Simulation summary

formula; case; functional; remark; energy change on moving the solute from a substitutional site in bulk TiSi₂ to the segregation site [eV]
Zn on the Ti site at the (131) twin boundary in C54 TiSi₂; substituting on the most open Ti site, one solute atom per 0.73 nm², with a the shortest axis and c the longest; r²SCAN; not checked against measurements; -0.67
Co substituting for Si at the coherent interface of C54 TiSi2(001) with O-terminated α-quartz SiO2(0001); substituting on the most open Si site, one solute atom per 0.59 nm², matched at 1:1 surface cells, rotated by 0.1°, SiO2 strained by -2.9% and -3.4%, with a the shortest axis and c the longest; r²SCAN; "not checked against measurements; an idealized interface, with no sites tried inside the SiO2"; -1.12
P substituting for Si at the coincidence interface of C54 TiSi₂(001) with bcc Ta(110); substituting for Si 3.2 Å from the interface plane, one solute atom per 1.18 nm², matched at 6:15 surface cells, rotated by 10.7°, Ta strained by 1.6% and 0.2%, with a the shortest axis and c the longest; r²SCAN; "not checked against measurements; an idealized interface, with no sites tried inside the Ta"; -0.21
Mn substituting for Ti at the coincidence interface of C54 TiSi2(001) with Ti-terminated TiN(111); substituting on the most compressed Ti site, one solute atom per 1.38 nm², matched at 7:19 surface cells, rotated by 4.2°, TiN strained by -3.1% and -3.6%, with a the shortest axis and c the longest; r²SCAN; "not checked against measurements; an idealized interface, with no sites tried inside the TiN; the host has moments that may be an artifact; the interface was relaxed in a higher electronic state"; -0.30